MgMnI₄ in C2/m was studied in r2SCAN+U+rVV10, where its effective mass of electrons equals 1.50 mₑ.
BaSb₂Xe₅F₂₂ in Fmmm was studied in DFT (r2SCAN), where its effective mass of electrons equals 1.60 mₑ.